Calculated properties

Q: What does GFN1-xTB (tight binding) give for monoclinic Ga5AlN6 (gallium aluminum nitride) in #8?
A: The lowest q = 0 optical phonon frequency ν_opt (minus sign if imaginary) is 96.75 cm⁻¹.

Q: What does DFT (PBEsol) give for tetragonal ordered Ga0.5Al0.5P in #115 ((110)-plane biaxial strain: -1.2%)?
A: The lowest q = 0 optical phonon frequency ν_opt (minus sign if imaginary) is 113.6 cm⁻¹ and the average high-frequency dielectric constant is 9.438.

Task: estimate the DFT (PBE) result for alpha-quartz silicon dioxide in #154.
Answer: lowest q = 0 optical phonon frequency ν_opt (minus sign if imaginary) 112.7 cm⁻¹, average high-frequency dielectric constant 2.418, long-wavelength refractive index n∞ averaged over polarisation directions 1.555 and double refraction (ne − no) 0.010
As measured, it has an electronic permittivity of 2.4 (α-quartz), a refractive index of 1.553 (quartz, at 589.3 nm, 293 K) and a size of the birefringence of 0.009 (quartz (amethyst), single crystal).

Q: What does DFT (PBEsol) give for L12 Ir3Ta (+2.25% (001) biaxial strain, out-of-plane dimension fixed)?
A: The lowest q = 0 optical phonon frequency ν_opt (minus sign if imaginary) is 106.2 cm⁻¹.

Q: What does DFT (PBEsol) give for wurtzite aluminum nitride in #186 (lattice fixed to that of GaN)?
A: The lowest q = 0 optical phonon frequency ν_opt (minus sign if imaginary) is 233.2 cm⁻¹, the average high-frequency dielectric constant is 4.753, the long-wavelength refractive index n∞ averaged over polarisation directions is 2.180 and the double refraction (ne − no) is 0.059.
Experimentally, unstrained AlN (P63mc) has an electronic permittivity of 4.6. Experimentally, unstrained AlN (wurtzite, P63mc) has a refractive index of 2.15 (300 K, infrared).

Q: What does DFT (PBE) give for monoclinic ordered Sc0.25In0.25Ga0.5N in #6 (+4.5% strain along [100], no Poisson relaxation)?
A: The lowest q = 0 optical phonon frequency ν_opt (minus sign if imaginary) is 100.8 cm⁻¹.

Task: estimate the DFT (PBE) result for tetragonal ordered Cd0.5Zn0.5S in #115 (-4.5% uniaxial strain parallel to [100]).
Answer: lowest q = 0 optical phonon frequency ν_opt (minus sign if imaginary) 65.34 cm⁻¹

Task: estimate the SevenNet-l3i5 (machine-learned potential) result for Ir4SiGe3 in R3.
Answer: lowest q = 0 optical phonon frequency ν_opt (minus sign if imaginary) 61.05 cm⁻¹

Task: estimate the DFT (PBE) result for orthorhombic Nb-Re compound NbRe in #65.
Answer: lowest q = 0 optical phonon frequency ν_opt (minus sign if imaginary) 147.9 cm⁻¹

Q: What does DFT (PBEsol) give for trigonal ordered Ge0.375Si0.625 in #156 ((0001)-plane biaxial strain: -1.5%)?
A: The lowest q = 0 optical phonon frequency ν_opt (minus sign if imaginary) is 60.89 cm⁻¹.

Q: What does rSCAN give for trigonal ordered Ge0.75Si0.25 in #156?
A: The lowest q = 0 optical phonon frequency ν_opt (minus sign if imaginary) is 67.28 cm⁻¹.

Task: estimate the DFT (LDA) result for monoclinic NiSbTe4 in #10.
Answer: lowest q = 0 optical phonon frequency ν_opt (minus sign if imaginary) 69.24 cm⁻¹

Q: What does DFT (PBEsol) give for hexagonal-diamond germanium ((10-10)-plane biaxial strain: -2.4%) (remark: doubtful: the k-mesh, or the interpolation on it, may be too coarse)?
A: The lowest q = 0 optical phonon frequency ν_opt (minus sign if imaginary) is 43.00 cm⁻¹.

Task: estimate the PET-MAD-S 1.6 (machine-learned potential) result for Cd2SSe in P-4m2.
Answer: lowest q = 0 optical phonon frequency ν_opt (minus sign if imaginary) 48.06 cm⁻¹

Q: What does MACE-MPA-0 (machine-learned potential) give for L12 CuNi3 (P = 6 GPa)?
A: The lowest q = 0 optical phonon frequency ν_opt (minus sign if imaginary) is 189.1 cm⁻¹.

Q: What does GFN1-xTB (tight binding) give for trigonal AgCuCl2 (silver copper chloride) in #156 ((0001)-plane biaxial strain: -1.2%)?
A: The lowest q = 0 optical phonon frequency ν_opt (minus sign if imaginary) is 41.04 cm⁻¹.

Task: estimate the DFT (r2SCAN) result for In2AsP in P-4m2 (+2.4% biaxial strain in the (001) plane, other dimensions held).
Answer: lowest q = 0 optical phonon frequency ν_opt (minus sign if imaginary) 64.80 cm⁻¹

Task: estimate the DFT (PBE) result for SiGe in P3m1 (-1% uniaxial strain along [1-100]).
Answer: lowest q = 0 optical phonon frequency ν_opt (minus sign if imaginary) 61.24 cm⁻¹

Q: What does PET-OMat-S (machine-learned potential) give for trigonal selenium in #154?
A: The lowest q = 0 optical phonon frequency ν_opt (minus sign if imaginary) is 83.24 cm⁻¹.

Task: estimate the DFT (PBEsol) result for PbF2 in Fm-3m (+3% biaxial strain in the (111) plane).
Answer: lowest q = 0 optical phonon frequency ν_opt (minus sign if imaginary) 78.23 cm⁻¹, average high-frequency dielectric constant 3.376, long-wavelength refractive index n∞ averaged over polarisation directions 1.837 and double refraction (ne − no) 0.008
Experimentally, unstrained PbF2 (CaF2 type, Fm-3m) has a refractive index of 1.767 (at 589 nm). Experimentally, unstrained PbF2 (fluorite, Fm-3m) has an electronic permittivity of 2.9 (approximate value).

Q: What does DFT (PBE) give for Ga2AsBi in P-4m2 (-0.75% biaxial strain in the (110) plane)?
A: The lowest q = 0 optical phonon frequency ν_opt (minus sign if imaginary) is 46.60 cm⁻¹.

Q: What does PET-OMat-S (machine-learned potential) give for L10 InMg (+2% (110) biaxial strain, out-of-plane dimension fixed) (remark: doubtful: it relaxed to a cell whose proportions differ from the given one's by over 8%)?
A: The lowest q = 0 optical phonon frequency ν_opt (minus sign if imaginary) is 121.9 cm⁻¹.

Q: What does DFT (LDA) give for Ca3Ag3PBi2 in P-6?
A: The lowest q = 0 optical phonon frequency ν_opt (minus sign if imaginary) is 51.87 cm⁻¹.

Q: What does MACE-MPA-0 (machine-learned potential) give for cubic perovskite KNiF3 in Pm-3m (remark: not the ground state)?
A: The lowest q = 0 optical phonon frequency ν_opt (minus sign if imaginary) is 130.9 cm⁻¹.

Task: estimate the DFT (r2SCAN) result for tetragonal CoZrP2 (cobalt zirconium phosphide) in #129.
Answer: lowest q = 0 optical phonon frequency ν_opt (minus sign if imaginary) 94.31 cm⁻¹

Task: estimate the DFT (PBEsol) result for Ti2PdZn in P4/mmm (-1% biaxial strain in the (001) plane).
Answer: lowest q = 0 optical phonon frequency ν_opt (minus sign if imaginary) 110.6 cm⁻¹

Task: estimate the DFT (PBEsol) result for monoclinic K2NbO6Sb in #6 (remark: doubtful: it relaxed to a cell whose proportions differ from the given one's by over 8%).
Answer: lowest q = 0 optical phonon frequency ν_opt (minus sign if imaginary) 111.9 cm⁻¹, average high-frequency dielectric constant 5.144 and long-wavelength refractive index n∞ averaged over polarisation directions 2.268

Q: What does MACE-MPA-0 (machine-learned potential) give for hcp magnesium metal (-3.6% (11-20) biaxial strain, out-of-plane dimension fixed)?
A: The lowest q = 0 optical phonon frequency ν_opt (minus sign if imaginary) is 129.5 cm⁻¹.

Task: estimate the SevenNet-l3i5 (machine-learned potential) result for rhombohedral C3Pb3Sn2Ti2 in #160.
Answer: lowest q = 0 optical phonon frequency ν_opt (minus sign if imaginary) -39.58 cm⁻¹

Q: What does MACE-MPA-0 (machine-learned potential) give for trigonal ordered CuGa0.5Al0.5O2 in #164 ((10-10)-plane biaxial strain: +3.6%)?
A: The lowest q = 0 optical phonon frequency ν_opt (minus sign if imaginary) is 66.94 cm⁻¹.

Q: What does DFT (PBEsol) give for tetragonal TlScF4 (thallium scandium fluoride) in #123 (+3% uniaxial strain parallel to [001])?
A: The lowest q = 0 optical phonon frequency ν_opt (minus sign if imaginary) is -65.83 cm⁻¹, the average high-frequency dielectric constant is 2.741, the long-wavelength refractive index n∞ averaged over polarisation directions is 1.656 and the double refraction (ne − no) is -0.026.

Q: What does DFT (PBEsol) give for Th2Sn in I4/mcm?
A: The lowest q = 0 optical phonon frequency ν_opt (minus sign if imaginary) is 67.02 cm⁻¹.